Calculated properties

Task: estimate the r²SCAN result for Ag3IrF6 (space group P21/c).
Answer: G 5.4 GPa, elastic modulus (E) 15.6 GPa, Poisson coefficient 0.45, D_calc 7.33 g/cc, B 46.8 GPa and elastic anisotropy (universal index) 4.1

Task: estimate the r²SCAN result for Sr2In3Ga (space group Cm).
Answer: G 25.6 GPa, elastic modulus (E) 63.5 GPa, Poisson coefficient 0.24, D_calc 5.76 g/cc, B 40.6 GPa and elastic anisotropy (universal index) 0.29

Q: What does r²SCAN give for rhombohedral CaPd4GaSn2 (space group R-3m)?
A: The G is 25.2 GPa, the elastic modulus (E) is 68.0 GPa, the Poisson coefficient is 0.35, the D_calc is 8.46 g/cc, the B is 60.2 GPa and the elastic anisotropy (universal index) is 1.0.

Q: What does r²SCAN give for orthorhombic GdFeC2 (space group Amm2)?
A: The G is 92.3 GPa, the elastic modulus (E) is 229 GPa, the Poisson coefficient is 0.24, the D_calc is 7.71 g/cc, the B is 140 GPa and the elastic anisotropy (universal index) is 0.42.

Q: What does r²SCAN give for HfZn3 (space group Cmcm)?
A: The G is 41.4 GPa, the elastic modulus (E) is 111 GPa, the Poisson coefficient is 0.34, the D_calc is 9.91 g/cc, the B is 113 GPa and the elastic anisotropy (universal index) is 1.6.

Q: What does r2SCAN+rVV10 give for orthorhombic SrY2Se4 (space group Cmcm)?
A: The G is 29.8 GPa, the elastic modulus (E) is 76.4 GPa, the Poisson coefficient is 0.28, the D_calc is 4.99 g/cc, the B is 58.8 GPa and the elastic anisotropy (universal index) is 0.38.
Experiment gives SrY2Se4 (CaFe2O4 type, Pnma) a density of 5 g/cm³ (X-ray density).

Q: What does r²SCAN give for CoNiRh2 (space group I-4m2)?
A: The G is 93.2 GPa, the elastic modulus (E) is 246 GPa, the Poisson coefficient is 0.32, the D_calc is 10.6 g/cc, the B is 227 GPa and the elastic anisotropy (universal index) is 1.1.

Task: estimate the r²SCAN result for MoNiCu (space group P-6m2).
Answer: G 104 GPa, elastic modulus (E) 272 GPa, Poisson coefficient 0.31, D_calc 9.82 g/cc, B 236 GPa and elastic anisotropy (universal index) 0.63

Q: What does r2SCAN+rVV10 give for Cd4Te3Se (space group R3m)?
A: The G is 13.7 GPa, the elastic modulus (E) is 37.3 GPa, the Poisson coefficient is 0.36, the D_calc is 5.74 g/cc, the B is 44.8 GPa and the elastic anisotropy (universal index) is 1.1.

Task: estimate the r²SCAN result for triclinic SrGe2O5 (space group P-1).
Answer: G 58.3 GPa, elastic modulus (E) 151 GPa, Poisson coefficient 0.29, D_calc 5.43 g/cc, B 108 GPa and elastic anisotropy (universal index) 2.7

Task: estimate the r2SCAN+U result for hexagonal Ca3Mn(SO4)2(OH)6·3H2O (space group P63/mmc).
Answer: G 31.0 GPa, elastic modulus (E) 78.8 GPa, Poisson coefficient 0.27, D_calc 2.58 g/cc, B 55.4 GPa and elastic anisotropy (universal index) 0.24
Experimentally, Ca3Mn(SO4)2(OH)6(H2O)3 (despujolsite, P-62c) has a density of 2.54 g/cm³ (X-ray density from cell).

Task: estimate the r²SCAN result for rhombohedral La3Mg2Zn7 (space group R-3m).
Answer: G 15.7 GPa, elastic modulus (E) 43.2 GPa, Poisson coefficient 0.38, D_calc 6.16 g/cc, B 58.5 GPa and elastic anisotropy (universal index) 1.8

Q: What does r²SCAN give for NiZn15 (space group P-6m2)?
A: The G is 51.4 GPa, the elastic modulus (E) is 132 GPa, the Poisson coefficient is 0.29, the D_calc is 7.92 g/cc, the B is 105 GPa and the elastic anisotropy (universal index) is 0.28.

Q: What does r²SCAN give for cubic RuRhGa2 (space group Fm-3m)?
A: The G is 107 GPa, the elastic modulus (E) is 277 GPa, the Poisson coefficient is 0.29, the D_calc is 10.6 g/cc, the B is 222 GPa and the elastic anisotropy (universal index) is 0.00.

Task: estimate the r²SCAN result for Ba(BF4)2 (space group C2/m).
Answer: G 15.2 GPa, elastic modulus (E) 40.6 GPa, Poisson coefficient 0.34, D_calc 3.72 g/cc, B 39.6 GPa and elastic anisotropy (universal index) 6.0

Task: estimate the r2SCAN+rVV10 result for C2H10MgN8O4 (space group P21/c).
Answer: G 11.5 GPa, elastic modulus (E) 30.6 GPa, Poisson coefficient 0.33, D_calc 1.77 g/cc, B 22.5 GPa and elastic anisotropy (universal index) 5.9

Q: What does r²SCAN give for cubic BiCoSe (space group P213)?
A: The G is 70.7 GPa, the elastic modulus (E) is 172 GPa, the Poisson coefficient is 0.22, the D_calc is 9.99 g/cc, the B is 101 GPa and the elastic anisotropy (universal index) is 0.11.

Q: What does r²SCAN give for monoclinic Ta3Te4 (space group C2/m)?
A: The G is 46.9 GPa, the elastic modulus (E) is 116 GPa, the Poisson coefficient is 0.24, the D_calc is 10.3 g/cc, the B is 72.8 GPa and the elastic anisotropy (universal index) is 0.58.

Task: estimate the r²SCAN result for tetragonal SrAgGa6 (space group P4/mmm).
Answer: G 22.5 GPa, elastic modulus (E) 60.3 GPa, Poisson coefficient 0.34, D_calc 6.29 g/cc, B 61.2 GPa and elastic anisotropy (universal index) 0.44

Q: What does r²SCAN give for monoclinic Li2TaO3 (space group C2/m)?
A: The G is 72.5 GPa, the elastic modulus (E) is 181 GPa, the Poisson coefficient is 0.25, the D_calc is 7.04 g/cc, the B is 114 GPa and the elastic anisotropy (universal index) is 1.5.

Task: estimate the r²SCAN result for Sc2Ga3Al (space group Fmmm).
Answer: G 60.8 GPa, elastic modulus (E) 149 GPa, Poisson coefficient 0.22, D_calc 5.13 g/cc, B 87.8 GPa and elastic anisotropy (universal index) 0.45

Task: estimate the r²SCAN result for orthorhombic Pd3Pt2Zn3 (space group Immm).
Answer: G 46.6 GPa, elastic modulus (E) 129 GPa, Poisson coefficient 0.38, D_calc 13 g/cc, B 179 GPa and elastic anisotropy (universal index) 3.2

Task: estimate the r²SCAN result for tetragonal YNbCo4B4 (space group P4/mmm).
Answer: G 143 GPa, elastic modulus (E) 346 GPa, Poisson coefficient 0.21, D_calc 7.21 g/cc, B 196 GPa and elastic anisotropy (universal index) 0.26

Q: What does r²SCAN give for rhombohedral Ba4TiIr3O12 (space group R-3m)?
A: The G is 54.1 GPa, the elastic modulus (E) is 144 GPa, the Poisson coefficient is 0.33, the D_calc is 8.37 g/cc, the B is 141 GPa and the elastic anisotropy (universal index) is 0.54.